DFT results

| Crystal | Method | Remark | Thermochemical reaction threshold ΔE(0 K) [eV] |
|---|---|---|---|
| gas-phase reaction e + OsS → Os⁺ + S + 2e | PBE0-D3(BJ)//ωB97X-D3(BJ) | not checked against measurements; includes a large, rough spin-orbit shift | 12.36 |
| ionizing collision of an electron with a free SbH2Br molecule producing SbH2 + Br⁺ + 2e | CCSD(T)//ωB97X-D3(BJ) | not checked against measurements | 14.31 |